Simulation summary

Crystal & Space group & Case & Theory & Remark & Result \\
\hline
zirconium trialuminide (Al₃Zr) & I4/mmm & freestanding NW (wire axis ∥ [110], D = 0.96 nm), D0₂₃ structure, repeat unit Al₁₈Zr₆ (24 atoms) & RPBE on rescaled r2SCAN geometries & functionals differ widely on its moments & largest local magnetic moment on any atom 0.00 Bohr magnetons \\
molybdenum phosphide (MoP) & P-6m2 & freestanding NW (wire axis ∥ [2-1-10], D = 1.91 nm), modeled as a periodic Mo₃₂P₃₂ cell of 64 atoms & r²SCAN & magnetic here, unlike the bulk, perhaps spuriously & largest local magnetic moment on any atom 1.00 Bohr magnetons; algebraically smallest magnetic moment on any atom (largest moment defined as positive) -0.38 Bohr magnetons; signed sum of atomic magnetic moments in the 64-atom cell 2.87 Bohr magnetons \\
tantalum carbide (TaC) & Fm-3m & free-standing (100) slab, 0.22 nm thick,, 1 monolayer & r²SCAN & magnetic here, unlike the bulk, perhaps spuriously & largest local magnetic moment on any atom 0.68 Bohr magnetons; algebraically smallest magnetic moment on any atom (largest moment defined as positive) -0.06 Bohr magnetons; signed sum of atomic magnetic moments in the 2-atom cell 0.62 Bohr magnetons \\
cobalt aluminide (CoAl) & Pm-3m & freestanding NW (wire axis ∥ [110], D = 1.91 nm), modeled as a periodic Al₅₁Co₅₁ cell of 102 atoms & r2SCAN on rescaled PBEsol geometries & - & largest local magnetic moment on any atom 1.70 Bohr magnetons; algebraically smallest magnetic moment on any atom (largest moment defined as positive) -1.70 Bohr magnetons; signed sum of atomic magnetic moments in the 102-atom cell 0.57 Bohr magnetons \\
ditantalum silicide (Ta₂Si) & I4/mcm & freestanding NW (wire axis ∥ [100], D = 0.83 nm), modeled as a periodic Ta₁₄Si₇ cell of 21 atoms & r²SCAN & magnetic here, unlike the bulk, perhaps spuriously; functionals differ widely on its moments; another spin state competes; another spin state is nearly tied, and may conduct very differently & largest local magnetic moment on any atom 0.17 Bohr magnetons; algebraically smallest magnetic moment on any atom (largest moment defined as positive) -0.17 Bohr magnetons; signed sum of atomic magnetic moments in the 21-atom cell 0.00 Bohr magnetons \\
tantalum nitride (TaN) & P-6m2 & (10-10) cleavage with Pd replacing Ta atoms at the fracture plane, WC-type lattice, Pd density 2.95 nm⁻² or 1 in 4 primitive plane cells, charge-neutral cell, cut between atomic layers 1.70 Å apart, exposing N on one side and Ta on the other & r²SCAN & r2SCAN probably overstates the clean faces' magnetism & maximum local magnetic moment at a rigid opening of 1.4 Å 0.54 Bohr magnetons; maximum local magnetic moment at a rigid opening of 2.2 Å 0.61 Bohr magnetons; largest magnetic moment on any atom after complete rigid separation 0.60 Bohr magnetons \\
Nb3Al & Pm-3n & free-standing 0.2 nm thick (100) film, 1 atomic layer, both faces Al/Nb-terminated & RPBE on rescaled r2SCAN geometries & functionals differ widely on its moments & largest local magnetic moment on any atom 0.31 Bohr magnetons; algebraically smallest magnetic moment on any atom (largest moment defined as positive) 0.00 Bohr magnetons; signed sum of atomic magnetic moments in the 3-atom cell 0.61 Bohr magnetons \\
niobium arsenide (NbAs) & I4₁md & free-standing (112) slab, 1.13 nm thick,, asymmetric slab of 10 atomic layers, ordered O adlayer (3.2 atoms/nm²) on the Nb-terminated top surface & RPBE on rescaled r2SCAN geometries & functionals differ widely on its moments & largest local magnetic moment on any atom 0.00 Bohr magnetons \\
rhodium (Rh) & Fm-3m & free-standing (111) slab, 3.08 nm thick,, slab of 14 atomic layers, ordered H adlayer (8 atoms/nm²) on the top surface & r²SCAN & magnetic here, unlike the bulk, perhaps spuriously; functionals differ widely on its moments & largest local magnetic moment on any atom 0.33 Bohr magnetons; algebraically smallest magnetic moment on any atom (largest moment defined as positive) -0.05 Bohr magnetons; signed sum of atomic magnetic moments in the 29-atom cell 1.41 Bohr magnetons \\
titanium (Ti) & P6₃/mmc & freestanding NW (wire axis ∥ [2-1-10], D = 1.16 nm), 18 atoms per unit cell & r²SCAN & partly reconstructed from the ideal cut; a lower magnetic state may have been missed; magnetic here, unlike the bulk, perhaps spuriously & largest local magnetic moment on any atom 1.26 Bohr magnetons; algebraically smallest magnetic moment on any atom (largest moment defined as positive) -1.17 Bohr magnetons; signed sum of atomic magnetic moments in the 18-atom cell 3.73 Bohr magnetons \\
ScAl intermetallic & Pm-3m & freestanding NW (wire axis ∥ [100], D = 0.47 nm), modeled as a periodic Al₂Sc cell of 3 atoms & PBEsol on rescaled r2SCAN geometries & the relaxation wasn't fully converged & largest local magnetic moment on any atom 0.22 Bohr magnetons; algebraically smallest magnetic moment on any atom (largest moment defined as positive) 0.02 Bohr magnetons; signed sum of atomic magnetic moments in the 3-atom cell 0.26 Bohr magnetons \\
cobalt (Co) & P6₃/mmc & (0001) cleavage with Au replacing Co atoms at the fracture plane, 1 Au per 4 primitive in-plane unit cells (planar density 4.78 × 10¹⁴ cm⁻²), electrically neutral cell, fracture plane between layers initially 1.98 Å apart & PBEsol & - & maximum local magnetic moment at a rigid opening of 2.2 Å 1.76 Bohr magnetons; largest magnetic moment on any atom after complete rigid separation 1.76 Bohr magnetons \\